Crystal  Space group  Functional  Magnetisation [T]  Spin polarisation at Fermi level [%]
CaLa2Ni9  R-3m  r²SCAN  0.12  -50
Ba6 N1 Zn2  P2<sub>1</sub>/c, No. 14  r²SCAN  0.030  -9
Pd12 Pt3 Ru1  P4/mmm, No. 123  r²SCAN  0.37  -31
FeCr2IrO8  Cmmm  r²SCAN+U  0.17  -13